* ZrIrCu in No. 63: DFT (r2SCAN) elastic modulus c11 271 GPa, elastic modulus c12 145 GPa, elastic modulus c13 159 GPa, elastic modulus c22 252 GPa, elastic modulus c23 140 GPa, elastic modulus c33 271 GPa
* SrAg11Zn in No. 12: DFT (r2SCAN) elastic modulus c11 126 GPa, elastic modulus c12 63.5 GPa, elastic modulus c13 61.8 GPa, elastic modulus c22 114 GPa, elastic modulus c23 77.5 GPa, elastic modulus c33 105 GPa